{"compound": "amorphous InGaO_x (In/Ga = 2/1)", "system": "In atom (bonded to 6 O; 3.44 Å from the defect) at an O vacancy holding one H (charge +1; as H on metal; the missing O was bonded to 4 In; nearest metals In at 2.0 Å, In at 2.2 Å, In at 2.3 Å, In at 2.6 Å and In at 3.6 Å)", "method": "LAK on r²SCAN geometries", "remark": "such values missed their lab check, which had only other elements; a learned potential made the glass", "¹¹⁵In quadrupolar coupling constant C_Q [MHz]": -184}
{"compound": "1T-HfS2", "space_group": "P-3m1", "system": "Pt on Hf's site", "method": "DD-RSH-CAM", "remark": "spin-orbit coupling matters here, and is left out; less sure for a partly filled d or f shell; a charge may not be stable", "charge-state transition level (-1/-2) referenced to the VBM [eV]": 2.05, "charge-state transition level (-1/-2) under the CBM [eV]": 0.02}
{"compound": "a Ge dangling bond (backed by two Ge and one O) near the interface of HfO2 on Ge(001)", "system": "0.4 Å into the Ge from interface 2, the lower (001) face of Ge against HfO2, total charge 0, reaction: Ge-H → H in one of that atom's back bonds", "method": "HSE06", "remark": "one path at one site in one model; not checked against measurements", "ΔE‡ (forward) [eV]": 1.52, "reverse activation energy [eV]": 0.59, "total-energy change from initial to final state [eV]": 0.93}
{"compound": "iridium monosilicide (IrSi)", "space_group": "No. 62", "system": "vacancy-assisted Cu migration, Si-site species + V_Si pair, cell setting with b < a < c", "method": "r2SCAN", "net atomic charge of Cu from Bader analysis, lowest-energy state [e]": 0.22, "magnetic moment of the copper atom in the minimum-energy configuration [Bohr magnetons]": 0, "ΔV_rel (ground state) [Å3]": -3.1, "shortest Cu-Ir distance in the lowest-energy state [Å]": 2.55, "shortest Cu-Si distance in the lowest-energy state [Å]": 2.55}
{"compound": "Br-substituted hydroxylated α-Al2O3(0001), initially 15.3 bridging OH per nm², with 10.2 per nm² of them replaced by Br", "system": "removal of one surface atom as AlBr3(g), 1.37 nm^2 surface supercell", "method": "rev-vdW-DF2//r²SCAN+rVV10", "remark": "not checked against measurements; a rebuilt layer, which a real surface needn't reach; an upper bound", "ΔE_removal at the most favorable site found, with any ligands drawn from the surface [eV]": 1.08}
{"compound": "gaseous FeBr2(CO)2", "system": "name: dibromodicarbonyliron", "method": "G0W0@ωB97X-D3(BJ)//ωB97X-D3(BJ)", "remark": "not checked against measurements", "binding energy of occupied level 19 counted down from the HOMO, degenerate levels counted once [eV]": 18.1, "binding energy of occupied level 20 counted down from the HOMO, degenerate levels counted once [eV]": 20.9, "binding energy of occupied level 21 counted down from the HOMO, degenerate levels counted once [eV]": 23.2, "binding energy of occupied level 22 counted down from the HOMO, degenerate levels counted once [eV]": 37.2}
{"compound": "In-Ga-Zn oxide (amorphous, 5:1:6 metal atomic ratio)", "system": "O atom (bonded to 3 In; to 4 In without the defect; 3.79 Å from the defect) at interstitial H (charge +1; as a hydroxyl; nearest metals In at 2.6 Å, In at 2.6 Å, Zn at 2.7 Å, Zn at 2.7 Å and In at 3.0 Å)", "method": "r2SCAN", "remark": "not checked against measurements; a learned potential made the glass; without the cell's charged background, about 0.2 eV higher per unit of positive charge; with the core hole its sign may differ", "initial-state chemical shift of the O 1s binding energy from its mean in the defect-free film [eV]": -0.10, "initial-state ΔBE(O 1s) vs. the same atom without the defect [eV]": 0.03}
{"compound": "reduced-density amorphous InGaZnO4 (ρ = 5.24 g cm⁻³)", "system": "O atom (bonded to 2 In and 1 Ga; 3.69 Å from the defect) at an O vacancy with one H 2.1 Å away (charge -1; as H on metal; the missing O was bonded to 2 Ga and 1 Zn; the metals nearest to the vacant site are Ga at 1.4 Å, Ga at 1.4 Å, Zn at 1.9 Å, Ga at 3.8 Å and In at 3.8 Å)", "method": "r2SCAN", "remark": "not checked against measurements; a learned potential made the glass; metals trap two of the electrons, and in HSE06 such forms are almost never as stable as charge +1; without the cell's charged background, about 0.2 eV higher per unit of positive charge; with the core hole its sign may differ", "initial-state chemical shift of the O 1s binding energy from its mean in the defect-free film [eV]": 0.24, "initial-state ΔBE(O 1s) vs. the same atom without the defect [eV]": -0.07}
{"compound": "the reaction CH3OH* → CH2OH* + H* on Ir(111) precovered with 3.9 CO per nm²", "system": "1.03 nm² cell", "method": "RPBE//rev-vdW-DF2", "remark": "not checked against measurements", "ΔE of reaction with adsorbates at infinite separation [eV]": 0.19}
{"compound": "rearranged, fluorinated (-111) surface of monoclinic HfO2 with fluorine on it, after adsorbing 1.5 molecules of HF per square nanometer", "system": "1.31 nm^2 surface supercell", "method": "r²SCAN+rVV10", "remark": "a rebuilt layer, which a real surface needn't reach", "valence band maximum of the slab's upper half relative to vacuum [eV]": -9.74, "vacuum-referenced CBM projected on the upper half of the slab [eV]": -4.19}
{"compound": "atomic H adsorbed on Rh(211) precovered with 10.3 B per nm²", "system": "1.07 nm² cell", "method": "rev-vdW-DF2", "net charge of the adsorbed species by Bader analysis [e]": -0.20, "Δφ on adsorption [eV]": 0.01, "maximum harmonic vibrational wavenumber of the adsorbate [cm⁻¹]": 1122}
{"compound": "zincite (zinc(II) oxide)", "system": "defect pair of a vacancy on the Zn sublattice and F at the O position (V_{Zn}–F_{O}), M_tot = 1 μ_B at q = 0, M_tot = 0 μ_B at q = -1", "method": "HSE06", "remark": "such barriers missed their lab check, and real ones can be far lower", "electron capture barrier Eb (classical, CCD, initial charge state q = 0) [eV]": 0.19, "electron capture barrier from Marcus theory (initial charge state 0) [eV]": 0.41, "Marcus barrier for hole capture in charge state -1 [eV]": 0.00}
{"compound": "initially adsorbate-free p(2×2) asymmetric-dimer Si(100) slab with Cl added at an areal density of 10.2 nm⁻²", "system": "one impact of a neutral 25 eV Xe atom, normal incidence, aimed 0.1 Å from the highest Si atom, on a line passing 1.85 Å from an Cl 1.0 Å above the top and 0.10 Å from an Si at the top, slab at 0 K, depths below the host's highest atom, negative above it", "method": "r²SCAN molecular dynamics", "remark": "one trajectory, not a mean", "depth coordinate of the projectile at time 1.3 fs [Å]": -4.65, "depth coordinate of the projectile at time 11.6 fs [Å]": -4.03, "depth coordinate of the projectile at time 22.3 fs [Å]": -3.38, "depth coordinate of the projectile at time 33.5 fs [Å]": -2.74, "depth coordinate of the projectile at time 46 fs [Å]": -2.10, "depth coordinate of the projectile at time 51.9 fs [Å]": -1.86}
{"compound": "first transition state in the aqueous cleavage of the Si-N bond of SiF2-NH in the ring SiF2NH(SiH2NH)3 (a cluster model of silicon nitride) by HF with H3O⁺", "system": "3 further explicit waters, etchant at 1 mol/L, its parts already together, associative path; at this point: Si-F forms and 2 H transfers", "method": "ωB97M-V/SMD//B3LYP-D4", "WBI of the Si–N bond to the leaving group": 0.80, "intrinsic atomic orbital (IAO) charge on the Si center [e]": 1.94, "IAO charge on the leaving N [e]": -1.20, "forming-bond Si–F Wiberg index": 0.14}
{"compound": "polar orthorhombic (Pca21) ZrO2 with uncompensated vacancies on 1.56% of the O sites", "system": "clamped to the polar phase's (001) plane at 0% biaxial strain, in its own lowest orientation, Zr32O63 cell", "method": "r2SCAN", "remark": "not checked against measurements", "relative energy with respect to the ferroelectric Pca2_1 film [meV per formula unit]": 0.0}
{"compound": "TS2 for aqueous cleavage of the Si-Si bond of SiH2(SiH3)-SiH3 (silicon cluster model) by HF2⁻", "system": "no further explicit waters, etchant at 1 mol/L, associative path; at this point: Si-Si breaks", "method": "ωB97M-V/SMD//B3LYP-D4", "Wiberg bond order between the central Si and the leaving Si": 0.61, "intrinsic atomic orbital (IAO) charge on the Si center [e]": 0.66, "IAO charge on the leaving Si [e]": 0.01}
{"compound": "reaction Ti(CH3)2Cp2* → Ti(CH3)2(Cp)* + (Cp)* on N/Ti-terminated TiN(100)", "method": "r²SCAN+rVV10//rev-vdW-DF2", "remark": "this method puts whole depositions too far uphill", "ΔE of reaction with adsorbates at infinite separation [eV]": -1.35}
{"compound": "polar orthorhombic (Pca21) Hf0.75Zr0.25O2 with Ba on 6.25% of the cation sites and compensating vacancies on 3.12% of the O sites", "system": "stress-free, one quasi-random Hf23Zr7Ba2O62 cell, single domain, axis 1 the long one and 3 along the polarization as counted from fluorite", "method": "PBEsol", "remark": "not checked against measurements", "second-order elastic constant C44 [GPa]": 83, "second-order elastic constant C55 [GPa]": 76, "second-order elastic constant C66 [GPa]": 102}
{"compound": "hafnium zirconate (HfZrO4)", "space_group": "No. 7", "system": "defect pair of W at the Hf position and Mg at the Hf position (W_{Hf}–Mg_{Hf}), polar orthorhombic phase, Hf and Zr in alternate (001) planes, charge 0, atom: W with 7 O at 1.79 to 2.22 Å, part of the defect", "method": "HSE06 ΔSCF on r²SCAN geometries", "remark": "such values missed their lab check, which had only other elements", "ΔEB(W 4f) relative to W_Hf (q = +2) [eV]": -0.41}
{"compound": "solution equilibrium [TiO(OH)4]^2- + C2H6O2 <=> [TiO(C2H4O2)(OH)2]^2- + 2 H2O with water as the solvent", "system": "ligand, in any protonation state: ethylene glycol", "method": "ωB97M-V/SMD//B3LYP-D4 with no outer waters", "remark": "not checked against measurements, and ωB97M-V/SMD's mean absolute error on binding constants is 9.3 log units", "log_10 K (25 °C)": 2.1, "standard free energy of reaction (ΔG°_r, 25 °C) [kJ/mol]": -12.3}
{"compound": "GeO2 with an amorphous structure", "system": "one Ar atom, energetically preferred site in one glass model, centered 2.97 Å from the nearest atom of the unperturbed network, closest approach Ar–O at 3.08 Å", "method": "r²SCAN on r²SCAN+rVV10 geometries", "remark": "not checked against measurements; a learned potential made the glass", "solution energy (relative to the free gas, negative if bound) [eV]": -0.02}
{"compound": "elementary step CH3C(CH)O* + O* → CH3C(C)O* + OH* on Pt(111)", "method": "rev-vdW-DF2", "remark": "not checked against measurements", "ΔE of reaction with adsorbates at infinite separation [eV]": -0.10}
{"compound": "saddle point for Cl migration into the Si/Ti-terminated (0001) surface of Ti5Si3", "system": "chlorine coverage 2.1 nm⁻², connecting the most favorable sites at most 2.15 Å and 2.15–4.3 Å beneath the surface", "method": "rev-vdW-DF2", "maximum host-atom displacement [Å]": 0.38, "host strain energy E_strain [eV]": 1.36}
{"compound": "N-on-O substitutional defect near the amorphous HfO2/amorphous In2O3 heterointerface", "system": "within non-crystalline In2O3, 0.6 Å from interface no. 1", "method": "r2SCAN", "remark": "one site in one model; a metastable level in HSE06; the glass itself may hold the carrier; includes a wider rearrangement of the stack; the same calculation in HSE06 missed its lab check", "(+1/0) charge transition level above the a-In2O3 VBM [eV]": 0.96}
{"compound": "glassy Ga2O3", "system": "O atom (bonded to 3 Ga; 1.91 Å from the defect) at interstitial H (charge +1; as a hydroxyl; nearest metals Ga at 2.5 Å, Ga at 2.5 Å, Ga at 2.6 Å, Ga at 2.8 Å and Ga at 2.8 Å)", "method": "LAK on r²SCAN geometries", "remark": "such values missed their lab check; a learned potential made the glass", "NQCC C_Q for ¹⁷O [MHz]": 5.04}
{"compound": "gas-phase dissociative ionization e⁻ + MgCp(iPr) → Mg(iPr) + Cp⁺ + 2 e⁻", "method": "r²SCAN-D4//ωB97X-D3(BJ)", "remark": "not checked against measurements", "thermodynamic threshold energy at 0 K [eV]": 11.60}
{"compound": "rutile stannic oxide", "system": "defect pair of a vacancy on the O sublattice and Zn at the Sn position (V_{O}–Zn_{Sn}), lowest formation energy configuration for each q", "method": "DD-r²SCAN", "remark": "the supercell may bias an open shell's anisotropy; not checked against measurements", "lowest eigenvalue of the elastic dipole tensor in charge state +1, with the Fermi level at the VBM (positive for lattice expansion) [eV]": -10.7, "elastic dipole tensor, middle principal component, q = +1, EF at VBM, positive if the defect expands the lattice [eV]": 2.3, "highest elastic dipole principal value for the defect with charge +1, Fermi level at the top of the valence band (expansion positive) [eV]": 15.8}
{"compound": "the reaction N2H4* → 2 NH2* on Ru(0001) precovered with 2.9 tmm per nm²", "system": "1.02 nm² cell, tmm: trimethylenemethane", "method": "r²SCAN+rVV10//rev-vdW-DF2", "remark": "the same calculation in rev-vdW-DF2 missed its lab check on clean surfaces' barriers", "activation barrier relative to the adsorbed reactant [eV]": 0.45, "reverse Ea relative to isolated adsorbed products [eV]": 2.27, "ΔETS relative to the clean surface (gas-phase reference for both) [eV]": 1.06}
{"compound": "amorphous In-Zn oxide (In:Zn = 1:2)", "system": "O atom (bonded to 1 In and 3 Zn; 3.91 Å from the defect) at interstitial H (charge -1; as a hydroxyl; nearest metals Zn at 2.3 Å, In at 2.4 Å, Zn at 2.5 Å, Zn at 2.6 Å and In at 3.1 Å)", "method": "LAK on r²SCAN geometries", "remark": "such values missed their lab check; a learned potential made the glass; it may ionize in a larger cell; metals trap two of the electrons, and in HSE06 such forms are almost never as stable as charge +1; includes a lasting rearrangement of the glass; the sign means little, as η is near 1", "NQCC C_Q for ¹⁷O [MHz]": -2.31}
{"compound": "H_i defect in amorphous Ga-Zn oxide, cation ratio Ga:Zn = 5:1", "method": "HISS", "remark": "a learned potential made the glass; the activation energy is too high, to judge by measurements", "σ(Em) for long-range migration from the deepest site, over samples, q = +1 [eV]": 0.28}
{"compound": "a Ga vacancy near the interface of pseudomorphic Al0.5Ga0.5N on GaN(0001)", "system": "4.2 Å into the GaN from interface 2, the N face, (000-1), of GaN against Al0.5Ga0.5N, at a site bonded to 4 N", "method": "HSE06", "remark": "one site in one model; the defect moves or rebonds away from this site; this method missed its lab check", "effective correlation energy U_eff at charge state +3 [eV]": 0.77}
{"compound": "single adatom of Sn at a step of type A (square microfacet) on Ti(0001)", "method": "PBEsol", "shortest distance to an Ti atom at the bottom of the step [Å]": 2.80, "Hirshfeld local magnetic moment magnitude at the bottom of the step [Bohr magnetons]": 0.01}